crystal; symmetry; method; formation enthalpy [eV/atom]
ScGe2SbTe5; No. 156; r2SCAN+rVV10; -0.4